DFT results

Crystal	Case	Method	Remark	Result
α-cristobalite SiO2(101) with 4.9 single silanols per nm²	band of the O-H stretch of weakly hydrogen-bonded OH bonded to Si (one mode per cell) at the reacting site after the step O-H* + SiMe2(NMe2)2 → O-SiMe(NMe2)2* + CH4, 1.6 nm² cell	DFT (PBEsol)	not checked against measurements; the product may have lower forms; rough, from few k-points	IIR per cell (in-plane, x + y) 360 km/mol
β-Si3N4(0001) with 6.0 NH2 and 6.0 NH per nm²	band of the bend of NH bonded to two Si (the lower in wavenumber of 2 such; one mode per cell) at the reacting site after the step N-H* + SiMe2(NMe2)2 → N-SiMe(NMe2)2* + CH4, 1.5 nm² cell	rev-vdW-DF2	not checked against measurements; the product may have lower forms	per-cell infrared absorption intensity for light polarized normal to the surface 1.0 km/mol
bare silicon (001) surface with a 2×1 reconstruction	band of the rock of GeH3 bonded to Ge (2 modes per cell) at the reacting site after the step GeH4(g) → GeH3* + H* (at neighbouring atoms of two dimers in one row (bare Ge and bare Ge)), 2.4 nm² per periodic cell	DFT (PBEsol)	not checked against measurements; the product may have lower forms; rough, from few k-points	IIR per cell (in-plane, x + y) 23 km/mol
Ge(100)-(2×1), with one OH and one H on each dimer, and every OH on the same side of the row	band of the antisymmetric Mo-O stretch of O bonded to Mo (mixed with the bend of OH bonded to Ge; one mode per cell) at the reacting site after the step O-H* + MoO2Cl2 → O-MoO2Cl* + HCl, 1.3 nm² cell	rev-vdW-DF2	not checked against measurements; the product may have lower forms	per-cell infrared absorption intensity for light polarized normal to the surface 95 km/mol
hydroxylated m-HfO2(-111) with 2.3 terminal and 2.3 bridging OH groups per nm²	band of the O-H stretch of hydrogen-bonded OH bonded to two Hf (the 3rd highest in wavenumber of 3 such; one mode per cell) at the reacting site after the step (O)2HfCl2* + H2O → (O)2HfCl(OH)* + HCl (earlier: HfCl4 binds at O-H and loses Cl as HCl, then the grafted group loses Cl as HCl to another O-H), 1.3 nm² per periodic cell	r²SCAN+rVV10	not checked against measurements; the product may have lower forms	per-cell infrared absorption intensity for light polarized normal to the surface 28 km/mol
OH-terminated α-Al2O3(0001) with 15.3 bridging OH nm⁻²	band of the O-H stretch of hydrogen-bonded OH bonded to two Al (7 modes per cell), 1.4 nm² per periodic cell	DFT (PBEsol)	not checked against measurements	per-cell infrared absorption intensity for light polarized normal to the surface 1.9 km/mol